DFT results

According to r2SCAN, Reuss's bound at 300 K, CaAs2O6 [P-31m] has a r2SCAN Reuss-averaged bulk modulus at 300 K of 115.9 GPa.